DFT results

DFT (PBEsol) run on ordered GaAs0.5Sb0.5 (No. 156) finished: density of states within about 0.2 eV of the Fermi level = 0.031 states/eV per atom
r²SCAN+rVV10 run on Ru2TaTi(110) (No. 123), 4.3 Å thick film finished: density of states within about 0.2 eV of the Fermi level = 0.767 states/eV per atom
DFT (PBEsol) run on CrB-type NbB (Cmcm), (001) surface, 6.3 Å film finished: density of states within about 0.2 eV of the Fermi level = 0.344 states/eV per atom
DFT (PBEsol) run on L12 Fe3Pd(111) (No. 221), 8.6 Å thick film finished: density of states within about 0.2 eV of the Fermi level = 1.229 states/eV per atom, spin polarisation near the Fermi level = -77.96 %, largest spin moment on one atom = 2.852 μB